{"formula": "SnMn2O4", "sg": "Cmmm", "xc": "r2SCAN+U", "theoretical bandgap [eV]": 2.01}